Simulation summary

When V_Hf[0] in tetragonal CuHfMoTi (P4mm) (calculated in a cell of 32 atoms) is calculated with DFT (PBEsol), the near-Fermi-level density of states (DOS, window half-width ≈ 0.4 eV) is 0.911 states/eV per atom. We ran r2SCAN meta-GGA on the (010) surface of TiAl2 (Pmmn) (7.5 Å film) and found that its γ_surf is 1.6 J/m2. We ran r2SCAN meta-GGA on a neutral Al vacancy (site 9 of 9) in InAl9Sb10 (P1) (40-atom cell) and found that its average nearest-neighbor outward relaxation at the defect site is -0.246 angstrom and its largest atomic shift in the host crystal is 0.570 angstrom. We ran r2SCAN meta-GGA on a tetragonal ordered Hf₀.₅Zr₂.₅Ru₂(110) slab (P4/mmm) (t_film = 4.6 Å) and found that its average distance from each atom to its closest neighbor is 2.635 angstrom, its film thickness (nucleus to nucleus) is 2.309 angstrom and its shortest interatomic distance is 2.559 angstrom. When monoclinic S₄VZr (Pc) is calculated with DFT (PBEsol), the lowest optical phonon frequency at Γ (imaginary shown as negative) is 71.46 cm^-1. We ran DFT (PBEsol) on La_Co[0] in tetragonal CaCo₄LaP₄ (P4/mmm) (40-atom simulation cell, with respect to the elemental phases) and found that its formation enthalpy is 4.0 eV. When trigonal CuRh₃Ti₂ (P-3m1) is calculated with r2SCAN meta-GGA, the theoretical Eg is 0.0 eV. We ran HSE06 hybrid DFT on monoclinic Be₅MnTe₆ (Cm) and found that its ΔHf is -0.5 eV/atom. We ran HSE06 hybrid DFT on Cd_In (next to 4 As) in rhombohedral As₄Ga₄In₃P₃ (R3m) (1 in every 9 substituted) (remark: doubtful) and found that its total spin magnetic moment of the cell is 0.000 μB and its maximum spin magnetic moment on a single atom is 0.000 μB. We ran AM05 on orthorhombic Al₂C₃Th₂ (Pnnm) and found that its near-Fermi-level density of states (DOS, window half-width ≈ 0.4 eV) is 0.185 states/eV per atom. When Hᵢ[0] in monoclinic As₂LiO₇Sc (C2) (calculated in a cell of 33 atoms) is calculated with mTASK, the total spin magnetic moment of the cell is 1 μB and the maximum spin magnetic moment on a single atom is 0.296 μB. We ran DFT (PBEsol) on trigonal F₆NiSr₂ (P-3m1) and found that its compression modulus is 89 GPa. When an orthorhombic NNb₃Si(110) slab (Cmcm) (t_film = 9.4 Å) is calculated with PBEsol+DMFT, the largest persistent d-electron local moment in the paramagnet is 0.164 μB, the max. d-shell μ_inst is 1.725 μB and the m*/m_band is 1.107. When orthorhombic AsPSr₂Zn (Cmc2₁) is calculated with DFT (PBEsol), the ΔHf is -1.0 eV/atom. We ran r2SCAN+rVV10 on a neutral Hf-on-Al antisite in HfCoAl (P31m) (27-atom cell, from the pure elements) and found that its formation enthalpy is 1.1 eV. When Sb_Sr[0] (site 1 of 2) in tetragonal BiSb₅Sr₈ (I-4) (calculated in a cell of 28 atoms) is calculated with DFT (PBEsol), the near-Fermi-level density of states (DOS, window half-width ≈ 0.4 eV) is 0.574 states/eV per atom. We ran DFT-LDA on tetragonal CdPd₆Pt₂Zn₃ (I4mm) and found that its near-Fermi-level density of states (DOS, window half-width ≈ 0.4 eV) is 0.703 states/eV per atom. We ran DFT-LDA on an orthorhombic In₃NP₂(010) slab (Imm2) (t_film = 11.9 Å) (remark: doubtful: it includes the strain energy of another functional's geometry) and found that its γ_surf is 0.8 J/m2. We ran PET-OMat-S (machine-learned potential) on rhombohedral Ag₃Ga₃Mg (R-3) (remark: without LO-TO splitting) and found that its top zone-centre optical mode is 256 cm^-1. When Li_Pd (next to 8 Pd and 4 Pt) in tetragonal Pd₃Pt₂ (I4/mmm) (1 in every 15 substituted) is calculated with HSE06 hybrid DFT, the substitutional energy is -1.5 eV. We ran AM05 on Mo substituting for Sb (site 2 of 2) in La8Sb5Te (I-4) (1 in 10) and found that its near-Fermi-level density of states (DOS, window half-width ≈ 0.4 eV) is 0.886 states/eV per atom. When a neutral S vacancy (next to 1 Pb and 5 Sn) in PbSn4S5 (I4) (30-atom cell, from the pure elements) is calculated with DFT (PBEsol), the formation enthalpy is 2.0 eV. We ran DFT-LDA on an orthorhombic N₃ScTi₂(010) slab (Immm) (t_film = 8.6 Å) and found that its workfunction is 3.0 eV. We ran HSE06 hybrid DFT on GdCo2B2 (I4/mmm) and found that its theoretical Eg is 0.0 eV.